Simulation summary

hexagonal silicon carbide(01-12) (space group P6_3mc, no. 186), 4H polytype, 16.5 Å thick slab, relaxed (1×1) surface cell, cut dividing one atomic layer between two C-terminated sides, Si atom 1.01 Å below the topmost atom on one slab face | r2SCAN (remark: may depend on the slab's thickness) | nearest-neighbor Si–C distance (smaller of 2 distinct values) 1.872 Å | d_min(Si–C), higher of 2 distinct values 1.893 Å | atomic magnetic moment (the lower of its 2 distinct values) 0.00 μB | atomic magnetic moment (the higher of its 2 distinct values) 0.27 μB